First-principles data

[r2SCAN+rVV10] B1 In1 N1 Sb1 in #8: density of states within about 0.2 eV of the Fermi level = 0.320 states/eV per atom, mean Fermi velocity = 7.052 10⁵ m/s
[PBE] As2 In3 Sb1 in #119: volume = 31.9 Å³ per atom
[PBEsol] ZrSeN2S in I-4m2: volume = 15.6 Å³ per atom
[PET-OMat-S (machine-learned potential)] 51R-SiC in R3m, +0.8% biaxial strain in the (0001) plane: energy relative to the unstrained cell = 2.326 meV/atom, mean in-plane stress, positive in tension = 4.389 GPa